Calculated properties

Crystal, System, Theory, Atomic volume [A^3/atom]
hafnium indium carbide MAX phase, -3% uniaxial strain parallel to [1-100], MACE-MPA-0 (machine-learned potential), 17.5